DFT results

| compound | space group | theory | result |
|---|---|---|---|
| rhombohedral La8As4PSe3 | R-3m, No. 166 | r2SCAN+rVV10 | first-neighbor distance r(La–As) 3.03 angstrom; first-neighbor distance r(La–P) 3.03 angstrom; first-neighbor distance r(La–Se) 3.09 angstrom |
| orthorhombic Rb3Ag2O4 (rubidium silver oxide) | Cmcm, No. 63 | r2SCAN meta-GGA | E_form -0.89 eV/atom |
| triclinic SrCo2As2O8 | P-1, No. 2 | r2SCAN+U | incompressibility 73 GPa |
| Rb3SmEr2S6 | C2/m | r2SCAN+rVV10 shifted to the HSE06 gap | n(589 nm, E ⊥ ab) 2.17; refractive index along the b axis at 589 nm 2.28; refractive index na at 589 nm 2.28 |
| monoclinic KCaTiBr6 (potassium calcium titanium bromide) | C2/c, No. 15 | r2SCAN+U+rVV10 | E_form -1.83 eV/atom |
| monoclinic Li4CoCr3O8 (lithium cobalt chromium oxide) | P2/m, No. 10 | r2SCAN+U | electron occupation of the 3d subshell per cobalt atom 7.2; centroid of the occupied Co 3d PDOS (E_VBM = 0) -2.64 eV; electron occupation of the 3d subshell per chromium atom 4.1; centroid of the occupied Cr 3d PDOS (E_VBM = 0) -2.26 eV; electron occupation of the 2p subshell per oxygen atom 5.1; centroid of the occupied O 2p PDOS (E_VBM = 0) -3.61 eV |
| Na5EuTaAs4 | Cc | r2SCAN+rVV10 | E_form -0.76 eV/atom |
| tetragonal Ba2YNbO6 (BYNO) | I4/m, No. 87 | r2SCAN meta-GGA | Nb-site Vzz 0.151 ×10²¹ V/m²; asymmetry parameter of the electric field gradient at Nb 0.00; Nb quadrupolar coupling constant CQ (absolute value) 1.17 MHz; highest pure quadrupole resonance frequency of niobium 0.195 MHz |
| rhombohedral Ca-La-Pt compound Ca8LaPt6 | R-3, No. 148 | r2SCAN meta-GGA | volume-normalised absorption cross-section of a small spherical particle in water over 400–700 nm 23 μm²/μm³; volume-normalised absorption cross-section of a small spherical particle in water over 700–1350 nm 7.5 μm²/μm³ |
| triclinic C7H14Cl2N6OS2 | P-1, No. 2 | r2SCAN+rVV10 | average Bader volume of C 8.3 Å3; average Bader volume of H 3.9 Å3; average Bader volume of O 15.7 Å3; average Bader volume of N 15.3 Å3; average Bader volume of S 24.3 Å3; average Bader volume of Cl 32.7 Å3 |
| orthorhombic Ba-Pd-Zn compound Ba3Pd3Zn | Cmcm, No. 63 | r2SCAN meta-GGA | interband ε2 at 3 eV 8.7; interband ε2 at 5 eV 3.9 |
| orthorhombic FrGaP (francium gallium phosphide) | Immm, No. 71 | r2SCAN+rVV10 | CIELAB lightness L* 55; a* value 0.00; CIELAB b* -4; C*ab 4 |
| triclinic NaB4O8H5F2 | P-1, No. 2 | r2SCAN meta-GGA | electron occupation of the 1s subshell per hydrogen atom 0.4; centroid of the occupied H 1s PDOS (E_VBM = 0) -5.96 eV; electron occupation of the 2p subshell per boron atom 1.0; centroid of the occupied B 2p PDOS (E_VBM = 0) -4.38 eV; electron occupation of the 2p subshell per oxygen atom 4.9; centroid of the occupied O 2p PDOS (E_VBM = 0) -2.68 eV |
| tetragonal Ba-Sr-Ca-Pt compound Ba2SrCaPt | P4/mmm, No. 123 | r2SCAN meta-GGA | Ba 5d partial density of states at the Fermi level per eV per Ba atom 0.75; Sr 4d partial density of states at the Fermi level per eV per Sr atom 0.89; Ca 3d partial density of states at the Fermi level per eV per Ca atom 0.27; Pt 5d partial density of states at the Fermi level per eV per Pt atom 0.060 |
| C22H12Br4FeO2S16 | P1 | r2SCAN+rVV10 | computed band gap Eg 0.00 eV |
| monoclinic SrCa2RhO6 (strontium calcium rhodium oxide) | P21/c, No. 14 | r2SCAN shifted to the HSE06 gap | refractive index extrapolated to infinite wavelength 2.65; ε_inf 7.00; refractive index at a wavelength of 589 nm 3.38; optical anisotropy Δn in the long-wavelength limit 0.122; birefringence at 589 nm 0.405; direct-transition absorption onset at α = 1 × 10⁴ cm⁻¹ 1.65 eV |